Calculated properties

Formula	Symmetry	Case	Method	Remark	E_f [eV per atom]
Al4Pd2Mn	R-3m	spins ferromagnetic	HSE06	doubtful: it includes the strain energy of another functional's geometry	-0.66
ordered In0.25Ga0.75As0.75Sb0.25	P3m1	-	BEEF-vdW	-	-0.23
SnIrTiLi	F-43m	-	BLYP	-	-0.63
Pt12Ni3CuNb8	R-3m	-	PET-OMat-S (machine-learned potential)	-	-0.33